DFT results

K$_6$Si$_2$O$_7$ (space group P2$_1$/c) | r²SCAN | formation energy -2.4 eV/atom